Computed values

compound; space group; functional; result
K2Co2PdO6; C2/m; r2SCAN+U shifted to the HSE06 gap; "direct-transition absorption onset at α = 1 × 10⁴ cm⁻¹ 3.62 eV; theoretical E_onset − Eg 0.13 eV; direct-transition absorption onset at α = 10 × 10⁴ cm⁻¹ 3.70 eV; α_dir(589 nm) 0.00 per μm; ideal solar cell efficiency η (thickness L = 0.5 μm, direct absorption) 0.8 %"
Hf2MnNi9; P4/mmm; r2SCAN; "magnetic polarization J 0.45 T; spin polarisation at the Fermi level -23 %"
Li2Sr8B20O36(B2O5)(OH)2; P-1; r2SCAN; "unsigned quadrupole coupling constant (QCC) of H 0.308 MHz; highest ν_NQR(H) 0.234 MHz"
VZn2; I4/mmm; r2SCAN; "dNN(V–V) 2.63 Å; dNN(Zn–Zn) 2.63 Å"
cubic Pb2MgTeO6; -; r2SCAN; "average atomic basin volume of lead from Bader analysis 19.3 Å³; average atomic basin volume of magnesium from Bader analysis 4.5 Å³; average atomic basin volume of tellurium from Bader analysis 8.0 Å³; average atomic basin volume of oxygen from Bader analysis 12.7 Å³"
ordered Sc3Ga0.25Al0.75; P4/mmm; r2SCAN; magnetic moment at the Ga site -0.08 μ_B
Y2CrO6; I-42m; r2SCAN shifted to the HSE06 gap; "refractive index at 589 nm (E ⊥ c) 2.16; index of refraction for c-polarized light (589 nm) 2.19"
LaY9In2; P4/mmm; r2SCAN; "dNN(Y–Y) 3.43 Å; Y–In nearest-neighbor distance 3.46 Å; La–Y nearest-neighbor distance 3.53 Å"
Rh2GaP; P21/c; r2SCAN; "free-carrier plasma frequency 3.67 eV; Fermi velocity vF (rms) 4.72 ×10⁵ m/s; figure of merit ρ0λ 18.3 ×10⁻¹⁶ Ω m²; ωp,min 2.59 eV; maximum plasma energy ħω_p 5.07 eV; resistivity–mean free path product along the best axis 10.3 ×10⁻¹⁶ Ω m²"
Na2ZrSb2Se6; C2/m; r2SCAN+rVV10 shifted to the HSE06 gap; "n(0) 3.33; clamped-ion dielectric permittivity ε(∞) 11.1; n(589 nm) 4.35; Δn(λ → ∞) 0.856; birefringence (λ = 589 nm) 2.021; direct-transition absorption onset at α = 1 × 10⁴ cm⁻¹ 1.72 eV"
LaMg2Ag2In2; R-3m; r2SCAN; "position of the reflectivity dip 720 nm; reflectivity at the dip 47 %"
Ca2Au15In2; R-3m; r2SCAN; "unscreened Drude plasma frequency ħω_p 4.52 eV; lowest of the three principal unscreened plasma energies 4.07 eV; LSPR quality factor −ε′/ε″ (λ = 633 nm) 0.89; solar absorptivity of the opaque material 29 %; T_vis of a 10 nm film 35 %; hyperbolic bandwidth 0.00 eV"
RhSnSbO6; P42nm; r2SCAN; formation energy from the elements -1.49 eV atom⁻¹
1T-TiSe2; P-3m1; r2SCAN+rVV10; "number of electrons in occupied 3d states per Ti atom 2.7; titanium 3d band centre (filled states only, Fermi level at zero) -3.00 eV; number of electrons in occupied 4p states per Se atom 4.5; selenium 4p band centre (filled states only, Fermi level at zero) -3.02 eV"
Ba2FeV2O9; P21/m; r2SCAN+U; "V–O nearest-neighbor distance 1.66 Å; Fe–O nearest-neighbor distance 1.83 Å; Ba–O nearest-neighbor distance 2.67 Å"
K2Ta3WO12; R-3m; r2SCAN; "average atomic basin volume of potassium from Bader analysis 24.7 Å³; average atomic basin volume of tantalum from Bader analysis 8.9 Å³; average atomic basin volume of tungsten from Bader analysis 8.5 Å³; average atomic basin volume of oxygen from Bader analysis 16.0 Å³"
MgPd8Au2; C2/m; r2SCAN; "average atomic basin volume of magnesium from Bader analysis 5.3 Å³; average atomic basin volume of palladium from Bader analysis 16.3 Å³; average atomic basin volume of gold from Bader analysis 17.2 Å³"
Na5Ce2F12; C2/m; r2SCAN+U; V/N 13.7 A^3/atom
K2URuO6; Fm-3m; HSE06; theoretical band gap 0.92 eV
Zr8Co2Ni; C2/m; r2SCAN; DOS at the Fermi level 0.78 per eV per atom
HfTaFe2; P4/mmm; r2SCAN; "number of electrons in occupied 5d states per Hf atom 3.2; hafnium 5d band centre (filled states only, Fermi level at zero) -2.53 eV; number of electrons in occupied 5d states per Ta atom 4.0; tantalum 5d band centre (filled states only, Fermi level at zero) -2.86 eV; number of electrons in occupied 3d states per Fe atom 6.9; iron 3d band centre (filled states only, Fermi level at zero) -2.02 eV"
Sc5Ru4Pt; P4/mmm; r2SCAN; "average Sc Bader charge 1.51 e; average Ru Bader charge -1.50 e; average Pt Bader charge -1.55 e"
CsCo(SO4)2; P-1; r2SCAN+U; "elastic constant C44 19.3 GPa; elastic constant C55 20.3 GPa; elastic constant C66 31.0 GPa; elastic constant C14 0.6 GPa; elastic constant C15 -2.9 GPa; elastic constant C16 3.5 GPa"
Er2Os3Ga10; P4/mbm; r2SCAN; "absorptive part of the interband relative permittivity at 0.5 eV 45; absorptive part of the interband relative permittivity at 0.75 eV 20; absorptive part of the interband relative permittivity at 1 eV 19; absorptive part of the interband relative permittivity at 1.25 eV 22; absorptive part of the interband relative permittivity at 1.5 eV 17; absorptive part of the interband relative permittivity at 2 eV 16"